DFT results

Cl<sub>8</sub>Li<sub>2</sub>MnNa<sub>4</sub> (space group No. 139) / RPBE (remark: doubtful: it includes the strain energy of another functional's geometry) / mixing energy relative to Na<sub>6</sub>MnCl<sub>8</sub> and Li<sub>6</sub>MnCl<sub>8</sub> in the Fm-3m structure 21.82 meV per atom